First-principles data

formula & space group & system & functional & donor level below the conduction-band bottom, by HSE06 [eV] & defect's deepest level by HSE06, from the nearer band edge [eV] \\
\hline
PtRb₂H₆ & P6₃mc, no. 186 & substitutional Ba impurity at the Rb site (BaRb) & the study of a defect in HSE06 (on r²SCAN's structures) & 0.63 & 0.63 \\